Simulation summary

Compound & Functional & Remark & Minimum energy thermochemically required for the reaction at 0 K [eV] \\
\hline
gas-phase electron-impact dissociative ionization ICl + e⁻ → Cl⁺ + I + 2e⁻ & CCSD(T)//ωB97X-D3(BJ) & not checked against measurements & 14.94 \\